DFT results

PbTiCSn (Pmm2, no. 25) | r2SCAN+rVV10 | calculated electronic band gap: 0.00 eV
Mo2SeTe3 (P3m1, no. 156), +0.5% uniaxial strain along [11-20] | DFT-LDA | calculated electronic band gap: 0.47 eV